DFT results

lithium aluminum diselenide (LiAlSe2) [Pna2_1], (010) face, thickness t = 12.4 Å; revTPSS; EA: 3.1 eV